r2SCAN shifted to the HSE06 gap predicts that Sr3In2O5F2 (I4/mmm) has an absorption threshold for vertical transitions at α = 1 μm⁻¹ of 4.57 eV, a calculated absorption edge offset above Eg of 1.35 eV, an absorption threshold for vertical transitions at α = 10 μm⁻¹ of 5.02 eV, a coefficient of direct absorption for 589 nm light of 0.00 per μm and a maximum theoretical PV efficiency for a 0.5-micrometer-thick absorber (direct absorption only) of 0.0 %.

DFT (r2SCAN) predicts that ZrAuAl (P-6m2) has a volume-normalised absorption cross-section of a small spherical particle in water over 400–700 nm of 14 μm²/μm³ and a volume-normalised absorption cross-section of a small spherical particle in water over 700–1350 nm of 5.0 μm²/μm³.